Simulation summary

With HSE06, we obtain for Na5MgSnSb [P-6m2] a calculated minimum direct energy gap of 0.58 eV.

Calculations on Rh2 Zr1 [Fd$\bar{3}$m] with r2SCAN yield a net magnetization of 0.00 μB per atom.

With r2SCAN, we obtain for Ca1 Li2 O7 Ta2 [Cmcm] a crystallographic density D$_{x}$ of 6.36 g/cc, a formation energy ΔE$_{cp}$ relative to the most competing phases of 6 meV/atom and a crystal binding energy relative to isolated atoms of 6.46 eV atom⁻¹.

With r2SCAN, we obtain for Ga2 H3 Mg3 Ni5 [Amm2] a ΔH$_{f}$ of -0.24 eV atom⁻¹.